Computed values

CaMnOS (space group Cmc2_1, no. 36), (1 0 0) surface plane, 5.6 Å slab by HSE06 (remark: not the ground state) -> electron affinity χ 2.38 eV
Al2BP3, slab cut parallel to the (100) plane, roughly 7 angstroms thick, using the ordered phase's crystallographic axes by LDA -> electron affinity χ 4.92 eV